Calculated properties

| crystal | symmetry | case | functional | volume per atom [Å³ per atom] |
|---|---|---|---|---|
| Sn3InO | No. 221 | (001) biaxial strain, ε = -1% | HSE06 | 22.7 |
| HgRhNiIn | No. 216 | - | HSE06 | 15.9 |